At the transition-state theory on r²SCAN+rVV10 level, the reaction C4H7O2* + H2 → nPrCOOH + H* at a full inhibitor layer of butanoic acid (bound by nPrCOOH + NH2* → C4H7O2* + NH3; 4.3 per nm²) on amorphous Si3N4, surface groups: 4.3 NH2/nm² + 4.3 NH/nm² (1.16 nm² surface unit cell, gas-phase pressure of 10 Pa) (remark: this method missed its lab check on layers' densities and losses; its edge-sharing tetrahedra may be unusually reactive; one patch of a glass that a learned potential made; the slab has a lower form) shows a log10 of the rate constant of desorption of the gaseous product in s⁻¹ (250 °C) of 10.4 and a log10 of the reaction probability per collision (250 °C) of -20.7.
According to transition-state theory on ωB97M-V//r²SCAN+rVV10, the reaction O-H* + Hf(NMe2)4 → O-Hf(NMe2)3* + HNMe2 (Hf(NMe2)4 = tetrakis(dimethylamido)hafnium) at a full inhibitor layer of (3-aminopropyl)triethoxysilane (bound by APTES + H* → SiC7H18NO2* + C2H6O; 1.4 per nm²), less one molecule per cell, on amorphous SiO2 surface bearing 4.1 OH groups per nm² (1.45 nm² surface unit cell, gas-phase pressure of 10 Pa) (remark: not checked against measurements; one patch of a glass that a learned potential made; the slab has a lower form; with estimated vibrations) has a log10 of the rate constant of desorption of the gaseous product in s⁻¹ (250 °C) of 13.0.
At the transition-state theory on r²SCAN+rVV10 level, the reaction C6H12BO3* + H* → C6H13BO3 at a full inhibitor layer of pinacolborane (bound by HBpin + H* → BC6H12O2* + H2; 3.3 per nm²) on amorphous HfO2 surface bearing 6.7 OH groups per nm² (lateral cell area: 1.19 nm²) (remark: this method missed its lab check on layers' densities and losses; one patch of a glass that a learned potential made) shows a log10 of the rate constant of desorption of the gaseous product in s⁻¹ (250 °C) of 4.9.
At the transition-state theory on r²SCAN+rVV10 level, the reaction O-H* + AlMe3 → O-AlMe2* + CH4 (AlMe3 = trimethylaluminium) at a full inhibitor layer of (dimethylamino)trimethylsilane (bound by SiMe3(NMe2) + H* → SiC3H9* + C2H7N; 2.7 per nm²), less one molecule per cell, on amorphous Al2O3 surface bearing 7.2 OH groups per nm² (1.11 nm² surface unit cell, gas-phase pressure of 10 Pa) (remark: not checked against measurements; one patch of a glass that a learned potential made; the slab has a lower form; with estimated vibrations) shows a log10 of the rate constant of desorption of the gaseous product in s⁻¹ (250 °C) of 11.8 and a log10 of the reaction probability per collision (250 °C) of 0.0.
According to transition-state theory on ωB97M-V//r²SCAN+rVV10, the reaction Si-H* + AsH3 → Si-AsH2* + H2 on Si(110) surface with each topmost Si atom capped by one hydrogen atom (1.25 nm² surface unit cell, gas-phase pressure of 10 Pa) (remark: not checked against measurements) has a log10 of the rate constant of desorption of the gaseous product in s⁻¹ (250 °C) of 12.0.
At the transition-state theory on optB88-vdW//r²SCAN+rVV10 level, the reaction O-H* + Ru(EtCp)2 → O-Ru(EtCp)* + EtCpH (Ru(EtCp)2 = bis(ethylcyclopentadienyl)ruthenium) at a full inhibitor layer of aniline (bound by aniline + OH* → C6H6N* + H2O; 2.3 per nm²), less one molecule per cell, on hydroxylated (-111) surface of monoclinic ZrO2, with 4.5 bridging OH groups per nm² (1.33 nm² surface unit cell, gas-phase pressure of 10 Pa) (remark: not checked against measurements; the separated products may be too high; with estimated vibrations) shows a log10 of the rate constant of desorption of the gaseous product in s⁻¹ (250 °C) of 12.3.
At the transition-state theory on r²SCAN+rVV10 level, the reaction O-H* + HfCl4 → O-HfCl3* + HCl at a full inhibitor layer of acetylacetone (enol) (bound by Hacac + OH* → C5H7O2* + H2O; 2.0 per nm²), less one molecule per cell, on amorphous TiO2 surface bearing 4.1 OH groups per nm² (1.46 nm² surface unit cell, gas-phase pressure of 10 Pa) (remark: not checked against measurements; one patch of a glass that a learned potential made; with estimated vibrations) shows a log10 of the rate constant of desorption of the gaseous product in s⁻¹ (250 °C) of 11.8 and a log10 of the reaction probability per collision (250 °C) of 0.0.